Compound & Symmetry & System & Functional & Remark & Result \\
\hline
Hf0.5Zr0.5O2, polar orthorhombic phase (Pca21) & - & -2% biaxial strain relative to the polar phase's (101) plane, lowest-energy orientation for this phase, one Hf16Zr16O64 SQS cell & DFT (PBEsol) & not checked against measurements & energy relative to the polar orthorhombic Pca2_1 film 0.0 meV per formula unit \\
bare alpha-Al2O3 (0001) & - & C atom (bonded to O and Co; C-O 1.17 Å, C-Co 1.74 Å; one of 2 alike) of intact adsorbed dicobalt hexacarbonyl tert-butylacetylene, surface concentration Γ = 0.73 nm⁻² & r2SCAN ΔSCF on r2SCAN+rVV10 geometries & not checked against measurements; a bond of the surface opens & initial-state part of the C 1s shift (relative to C bonded to O and Co in gaseous CCTBA, a mean over 6 such atoms) 1.44 eV \\
metathesis reaction TiHBr3 + SiH4 → TiH2Br2 + SiH3Br in the gas phase & - & - & transition-state theory with Eckart tunneling on CCSD(T)//ωB97X-D3(BJ) & not checked against measurements; its basis overbinds saddles with such heavy atoms, so the barrier is probably too low & log10 of the high-pressure-limit rate constant (cm³ molecule⁻¹ s⁻¹) at 100 °C -26.6; log10 of the high-pressure-limit rate constant (cm³ molecule⁻¹ s⁻¹) at 200 °C -23.7; log10 of the high-pressure-limit rate constant (cm³ molecule⁻¹ s⁻¹) at 300 °C -21.8; log10 of the high-pressure-limit rate constant (cm³ molecule⁻¹ s⁻¹) at 400 °C -20.4 \\
extra H atom at an interstitial site near the amorphous La2O3/amorphous SiO2 interface & - & d = 2.8 Å from interface 1 into a-La2O3, first shell: 1 La / 1 O (charge +1), 4 La (charge -1) & HSE06 hybrid DFT & one site in one model; not converged with the cell's size; its depth differs with its charge; this method missed its lab check & (+1/-1) charge transition level above the VBM of amorphous La2O3 3.24 eV; energy from the +1/-1 transition level up to the amorphous La2O3 CBM 1.49 eV; (+1/-1) charge transition level above the VBM of amorphous SiO2 5.34 eV; energy from the +1/-1 transition level up to the amorphous SiO2 CBM 2.14 eV \\
amorphous oxide with a metal composition of In:Ga:Zn = 4:1:1 & - & O atom (neighbours In at 2.07 Å (which has 5 O), In at 2.14 Å (4 O), In at 2.20 Å (6 O); 2.36 Å from the defect) at an O vacancy (charge +2; the missing O was bonded to 4 In; nearest metals In at 2.2 Å, In at 2.5 Å, In at 2.5 Å, In at 2.6 Å and In at 3.1 Å) & r2SCAN ΔSCF & not checked against measurements; a learned potential made the glass; without the cell's charged background, about 0.2 eV higher per unit of positive charge & core-electron binding energy shift ΔCEBE of O 1s from the O mean in the defect-free film 0.50 eV \\
InAlP2 & P-4m2 & interstitial Ni & r2SCAN with HSE06 band edges & a lower state may be missing; less sure for a partly filled d or f shell & (0/+) level relative to the valence band maximum 0.70 eV; (0/+) level's depth below the conduction band minimum 1.57 eV \\
c-Si & - & substitutional Pt paired with substitutional Te, spin magnetic moments of 0 and 1 μB in charge states +2 and +1, respectively & r2SCAN meta-GGA & from an extrapolated curve; such barriers missed their lab check, and real ones can be far lower & classical electron-capture energy barrier from the crossing of the configuration-coordinate curves, initial charge +2 2.28 eV \\
reaction of the F⁻ anion with YCl2(H2O)–OY(OH)2(H2O) (model compound for Y2O3) that cleaves the Y–O linkage in water & - & 1 M etchant, 3 more waters treated explicitly, bond from the metal to the incoming group forms first & PBE0-D3(BJ)/SMD//B3LYP-D4 & this method missed its lab check; the metal has fewer neighbors than in many solids, so may react far more easily than its film; the metal may hold too few waters; ωB97M-V's barriers on metals are below measured ones; forms with a further bridge, which can be much lower, were left out & activation free energy at 25 °C (largest rise from the reactants or any earlier minimum) 47.7 kJ/mol; log10 of the reaction rate per bond in 1/s from the Eyring equation at 25 °C with 1 M etchant 4.4 \\
C2H5 adsorbed on Ir(111) precovered with 1.9 hfac per nm² & - & 1.61 nm² cell, hfac: hexafluoroacetylacetonate & rev-vdW-DF2 & - & minimum bond length from adsorbed-species carbon to surface iridium 2.13 Å; longest carbon-hydrogen bond length in the adsorbate 1.11 Å; length of the C–C bond in the adsorbed state 1.51 Å \\
aqueous half-reaction [Ru(NH3)4(H2O)2]⁴⁺ + e⁻ ⇌ [Ru(NH3)4(H2O)2]³⁺ & - & - & r2SCAN-D4/SMD//B3LYP-D4 with no outer waters and a literature proton hydration energy & the same calculation in ωB97M-V/SMD missed its lab check; the method's mean absolute error on like measurements is 0.26 V & standard reduction potential vs. SHE 2.24 V \\
thermal ALD of Co on Co(0001) from CoCp(CO)2, then HCOOH & - & doses: 10 Pa for 2 s then 100 Pa for 10 s, with 5 s purges & a mean-field microkinetic model on rev-vdW-DF2 (worse than guessing on published processes) & this model missed its lab check; may miss an oxide, with no Hubbard U; the model has no sink for the precursor's carbon, so any that stays limits growth; self-limited growth & net Co GPC at 400 °C 3.4 atoms/nm² \\
low quartz (SiO2) & - & Hg dopant on a Si site, charge -1, spin 1/2, about C2 symmetry, nucleus: O with 1 Si at 1.58 Å and 1 Hg at 2.20 Å, 2.2 Å from the atom with the most spin, mean of 2 alike & HSE06 hybrid DFT & - & ¹⁷O A_iso -27.5 MHz; ¹⁷O anisotropic hfi parameter (A∥ − a)/2 -37.7 MHz; site spin magnetisation (Voronoi-cell integration) 0.228 electrons; PAW-sphere s spin population of the atom 0.005 electrons; p contribution to the site's PAW-sphere spin magnetisation 0.198 electrons \\
monoclinic HfO2 & P21/c & N on O's site next to Ta on Hf's site, in its lowest form at each charge & r2SCAN meta-GGA & not checked against measurements & charge-state -1 relaxation volume, Fermi level pinned to the valence band edge 1.2 Å3; charge-state -1 relaxation volume, Fermi level pinned to the conduction band edge 0.4 Å3 \\
gaseous HfCp2(NH2)2 & - & name: diamidobis(cyclopentadienyl)hafnium & G0W0@ωB97X-D3(BJ)//ωB97X-D3(BJ) & not checked against measurements & vertical ionization energy from occupied level 13 (counted from the HOMO, degenerate levels as one) 18.0 eV; vertical ionization energy from occupied level 14 (counted from the HOMO, degenerate levels as one) 22.5 eV; vertical ionization energy from occupied level 15 (counted from the HOMO, degenerate levels as one) 24.5 eV; vertical ionization energy from occupied level 16 (counted from the HOMO, degenerate levels as one) 26.9 eV; vertical ionization energy from occupied level 17 (counted from the HOMO, degenerate levels as one) 39.2 eV \\
CH3NH* → CH3N* + H* on Al/Ru-terminated RuAl(110) & - & - & optB88-vdW//rev-vdW-DF2 & the same calculation in rev-vdW-DF2 missed its lab check & forward barrier Ea,fwd, referenced to the adsorbed reactant 0.64 eV \\
amorphous oxide with a metal composition of In:Ga:Zn = 5:1:6 & - & O atom (bonded to 2 In and 2 Zn; 2.83 Å from the defect) at interstitial H (charge -1; as H on metal; nearest metals Zn at 1.7 Å, Zn at 1.8 Å, Zn at 2.9 Å, Zn at 2.9 Å and In at 3.1 Å) & r2SCAN meta-GGA & not checked against measurements; a learned potential made the glass; usually not the lowest form at this charge; without the cell's charged background, about 0.2 eV higher per unit of positive charge; with the core hole its sign may differ & initial-state oxygen 1s core-electron binding energy minus its mean value in the film without defects 0.01 eV; O 1s BE shift (initial state only, same atom, defective minus pristine) -0.04 eV \\